Computed values

At the PBE level, Gd2ScAs2 (space group #127) shows a calculated band gap of 0.00 eV.
According to PBE, NaBeAs (space group #194) has a calculated band gap of 1.30 eV.